Computed values

MACE-MPA-0 (machine-learned potential) predicts that Pb2TiSnO6 [#99] (+1% biaxial strain in the (001) plane) has a total energy per atom referenced to zero strain of 1.234 meV/atom and an average in-plane stress (tensile positive) of 1.556 GPa.
PET-OMAD-S (machine-learned potential) gives MgZn3Se4 [#156] (+3% biaxial strain in the (0001) plane) a total energy per atom referenced to zero strain of 13.68 meV/atom and an average in-plane stress (tensile positive) of 3.015 GPa.
GGA-PBEsol gives In4PSb3 [#8] (+0.8% biaxial strain in the (010) plane) a total energy per atom referenced to zero strain of 1.154 meV/atom and an average in-plane stress (tensile positive) of 0.722 GPa.
GFN1-xTB (tight binding) gives karrooite (magnesium dititanate) (+1% biaxial strain in the (001) plane) a total energy per atom referenced to zero strain of 1.660 meV/atom and an average in-plane stress (tensile positive) of 2.631 GPa.
PBE+D3(BJ) predicts that Bi3Se4 [R-3m] (+1.6% uniaxial strain along [1-100], other dimensions held) (remark: doubtful) has a total energy per atom referenced to zero strain of 1.238 meV/atom.
PET-OMat-S (machine-learned potential) gives K2TiF6 [P-3m1] (+1.5% shear strain between [11-20] and [1-100]) a total energy per atom referenced to zero strain of 0.197 meV/atom and a shear component of the stress tensor of 0.273 GPa.
Stillinger-Weber (force field) predicts that wurtzite ZnSe [P63mc] (+2% biaxial strain in the (0001) plane) has a total energy per atom referenced to zero strain of 6.592 meV/atom and an average in-plane stress (tensile positive) of 2.383 GPa.
MACE-MPA-0 (machine-learned potential) predicts that a nanosheet of iron selenide (FeSe) (+1.5% biaxial strain in its plane) has a total energy per atom referenced to zero strain of 2.554 meV/atom and a mean in-plane 2D stress (positive = tensile) of 0.799 N/m.
MACE-MPA-0+D3(BJ) (machine-learned potential) gives InGa2AlO6 [#146] (-3% uniaxial strain along [11-20]) a total energy per atom referenced to zero strain of 7.588 meV/atom and a uniaxial stress (tension positive) of -7.836 GPa.
GGA-PBEsol gives CuIn2Sn2 [#15] (-4.5% uniaxial strain along [010], other dimensions held) a total energy per atom referenced to zero strain of 18.80 meV/atom.
MACE-MPA-0 (machine-learned potential) gives ScIn2GaO6 [#146] (+0.75% biaxial strain in the (0001) plane) a total energy per atom referenced to zero strain of 1.309 meV/atom and an average in-plane stress (tensile positive) of 2.352 GPa.
rev-vdW-DF2 gives Ge2SbGaTe5 [P3m1] (-1.2% biaxial strain in the (0001) plane) a total energy per atom referenced to zero strain of 1.848 meV/atom and an average in-plane stress (tensile positive) of -0.848 GPa.